CoSi<sub>2</sub>(111) without adsorbates, its outer trilayer consisting of one Co plane between two Si planes, N atom (bonded to 2 C and Sn, and to Si of the surface; N-C 1.48 to 1.49 Å, N-Sn 2.33 Å, N-surface Si 1.94 Å) of intact adsorbed Sn(NMe2)4, 0.91 nm⁻² coverage
functional: r2SCAN on r2SCAN+rVV10 geometries
remark: partly dissociated, with a bond stretched by over 18%; at best metastable, as a reacted form is lower
Q<sub>Bader</sub> of N (ground state): -1.41 e
Q<sub>Bader</sub> of N (final state, incl. core-hole charge): -1.28 e
adsorbate Bader electron gain in the core-hole state (overstates charge transfer): 0.56